Computed values

With PBEsol, we obtain for the (11-20) surface plane of Sb$_4$Te$_3$ [No. 166] (thickness t = 10.8 Å) a workfunction of 4.47 eV.